{"compound": "gaseous PdF4", "system": "name: palladium tetrafluoride", "method": "ωB97M-V//ωB97X-D3(BJ)", "remark": "not checked against measurements; a ground state's spin is unsure", "adiabatic ionization energy (the cation is in loosely held pieces) [eV]": 13.06}
{"compound": "gaseous SiH2Br", "system": "name: bromosilyl radical", "method": "B2GP-PLYP-D3(BJ)//ωB97X-D3(BJ)", "adiabatic ionization energy [eV]": 7.73}